We ran r2SCAN+rVV10 on an isolated Ag adatom on the bare MgO(100) surface and found that its shortest adatom–O bond length at the saddle point of the hop with the lowest activation energy is 2.77 Å, its transition-state height above the clean surface's topmost atom, for the lowest-barrier hop is 2.36 Å, its Bader charge at the saddle point of the lowest-barrier hop is -0.11 e and its absolute Hirshfeld spin moment of the adatom at the saddle point of the easiest hop is 0.73 μ_B.